Calculated properties

[PET-OMAD-S (machine-learned potential)] cubic Au1 Ga1 Li1 Pt1 in F-43m: elastic modulus C11 = 120.0 GPa, elastic modulus C12 = 134.2 GPa, elastic modulus C44 = 39.68 GPa
[DFT (LDA)] tetragonal O2 Pb1 Se1 Sn1 in I4mm (remark: doubtful: it includes the strain energy of another functional's geometry): E_f = -1.1 eV/atom
[mBJ] monoclinic Ge3 N8 Si3 in Pm: computed smallest direct gap = 4.516 eV
[DFT-PBE] tetragonal Cu1 Mn1 Zn2 in P4/mmm: a-axis length = 2.713 Å, cell length c = 7.206 Å, crystal density = 7.804 g/cc, average distance from each atom to its closest neighbor = 2.626 Å
[LAK] NbWSTe3 in P3m1: near-Fermi-level density of states (DOS, window half-width ≈ 0.2 eV) = 0.591 states/eV per atom
[rigid-ion Morse (force field)] monoclinic Mg1 O4 Zn3 in Pm, biaxially strained by -0.75% in the (010) plane: atomic volume = 12 Å^3/atom
[SevenNet-0 (machine-learned potential)] C15 ZrMn2: atomic volume = 15 Å^3/atom
[DFT (LDA)] Se1 Te1 W1, 2D sheet (remark: doubtful): E_vac − E_CBM = 4.2 eV
[PET-OMat-S (machine-learned potential)] Hf4N3 in I4/mmm, +1.5% uniaxial strain along [001]: atomic volume = 13 Å^3/atom
[DFT (LDA)] Fe4N in P-43m: a-axis length = 3.631 Å, crystal density = 8.232 g/cc, average distance from each atom to its closest neighbor = 1.750 Å; vs expt.: a = 3.795 Å (cubic); Fe4N (roaldite, γ', Pm-3m): density 7.21 g/cm³
[DFT-PBEsol] hexagonal Cu1 Ga1 S2 in P63/mmc: crystal density = 4.321 g/cc, average distance from each atom to its closest neighbor = 2.197 Å, a-axis length = 3.580 Å, cell length c = 13.67 Å, average S-site bond length (4 nearest neighbors) = 2.361 Å; vs expt.: Cu1 Ga1 S2 (chalcopyrite, I-42d): density 4.35 g/cm³
[DFT-PBE] hexagonal Mo1 Ru6 Ti1 in P-6m2, biaxially strained by +1.6% in the (11-20) plane: computed band gap = 0.0 eV
[DFT-r2SCAN] trigonal Al1 Ga3 N4 in P3m1, at 10 GPa: computed band gap = 3.3 eV; vs expt.: Al0.25Ga0.75N (alloy, amorphous): optical gap 4.1 eV (film, from transmission cutoff near 300 nm, UV-visible transmission)
[DFT-PBE] Ag4PdNiSn2 in P-4m2, +1.5% shear strain between [001] and [110] (remark: doubtful): DOS at E_F = 0.451 states/eV per atom
[PBE+D3] rhombohedral As1 H1 S3 in R-3: lowest optical phonon frequency at Γ (imaginary shown as negative) = -1121 cm-1
[PBE+D3] InB3As4 in P-43m: atomic volume = 17 Å^3/atom